Simulation summary

MgCd3Te2S2 (space group Fmm2)
functional: HSEsol
longitudinal wave speed c_L in a polycrystal: 3.838 km s⁻¹
v_t (polycrystal): 1.813 km s⁻¹
Debye characteristic temperature from elastic data: 198.9 K

BeZnSe2 (space group Pna21)
functional: mBJ
calculated E_g^dir: 3.836 eV

YZr2N3 (space group P-3m1)
functional: PBEsol
mean atomic volume: 12.5 Å^3/atom

CdZn5S4Se2 (space group P3m1)
functional: Stillinger-Weber (force field)
bulk modulus B: 81 GPa

Mg2PtSn (space group P63/mmc)
functional: PBEsol
remark: without LO-TO splitting
highest optical phonon frequency at Γ: 303 1/cm

KBiSe2 (space group R3m)
functional: PBEsol
elastic stiffness constant C13: 20.50 GPa
elastic stiffness constant C33: 60.53 GPa
elastic stiffness constant C44: 18.24 GPa
ν (Hill average): 0.272
longitudinal wave speed c_L in a polycrystal: 3.260 km s⁻¹
v_t (polycrystal): 1.825 km s⁻¹

BeZnSi2As4 (space group I-42m)
functional: PET-OMAD-S (machine-learned potential)
mean atomic volume: 20.0 Å^3/atom

Pb6S5 (space group C2/m), +1% biaxial strain parallel to (001)
functional: PBEsol
mean atomic volume: 26.9 Å^3/atom

CrMn2Si (space group Fm-3m)
functional: PBEsol
E_f: -0.40 eV/atom

MgZn3Se4 (space group R3m)
functional: PET-OMat-S (machine-learned potential)
min. optical phonon freq. at Γ (imag. as negative): 39.50 1/cm

SiGe (space group P3m1)
functional: LDA
E_f: 0.03 eV/atom

BeCuGaS3 (space group Cm), constrained to the BeCuGaSe3 lattice
functional: HSE06
remark: without LO-TO splitting
highest optical phonon frequency at Γ: 484 1/cm

Ba4SeTe3 (space group Cmmm), +1.6% biaxial strain in the (001) plane
functional: revM11
calculated band gap: 6.75 eV

ZrPt6Si4 (space group P-6m2), constrained to the ZrNi6Si4 lattice
functional: AM05
calculated band gap: 0.00 eV

In5As4Sb (space group R3m), at 2 GPa
functional: r2SCAN0
calculated band gap: 0.85 eV

Ba4SbCl5 (space group Immm)
functional: PBEsol0+SOC
mean atomic volume: 36.8 Å^3/atom

LaHgPO (space group P4/nmm)
functional: r²SCAN
mean atomic volume: 20.0 Å^3/atom

AgIn2NiBiSb (space group C2)
functional: HSE06
density of states within about 0.2 eV of the Fermi energy: 0.401 states/eV per atom

Zr6WPt (space group I4/mmm)
functional: r2SCAN+SOC
density of states within about 0.2 eV of the Fermi energy: 1.037 states/eV per atom

Rh3P3ICl5 (space group P31m)
functional: HSE06+D3(BJ)
mean atomic volume: 20.2 Å^3/atom

Sc2InAlN4 (space group C2/m), -2.4% strain along the [100] axis, no transverse cell relaxation
functional: PBEsol
remark: without LO-TO splitting
highest optical phonon frequency at Γ: 666 1/cm

Ba2In3Sn (space group Cm), constrained to the Sr2In3Sn lattice
functional: PBEsol
density of states within about 0.2 eV of the Fermi energy: 0.468 states/eV per atom
directionally averaged bare plasma frequency: 2.543 eV
mean ρ_0 × λ over crystal directions: 33.58 10⁻¹⁶ Ω m²

Mg2Cd4Se5Te (space group P3m1)
functional: PET-OMat-S (machine-learned potential)
mean atomic volume: 30.0 Å^3/atom

CaRhSn (space group P4/nmm)
functional: AM05
density of states within about 0.4 eV of the Fermi energy: 0.668 states/eV per atom